## B2 iron rhodium, (110)-oriented surface
r2SCAN results
molecular CH4 adsorption energy (DFT, r2SCAN): -0.06 eV